| Compound | Symmetry | Theory | Colour CIELAB (L*) | Colour CIELAB (a*) | Colour CIELAB (b*) | Colour CIELAB (C*) |
|---|---|---|---|---|---|---|
| PdSnSe2 | Pmn21 | r2SCAN meta-GGA | 75 | 0.00 | -3 | 3 |
| LaNiZn2Ga | Imm2 | r2SCAN meta-GGA | 78 | 6 | -3 | 6 |
| La4Zn3Si | P4/mmm | r2SCAN meta-GGA | 81 | -2 | 2 | 3 |
| Ti4MnFe | P4/mmm | r2SCAN meta-GGA | 79 | 0.00 | 0.00 | 0.00 |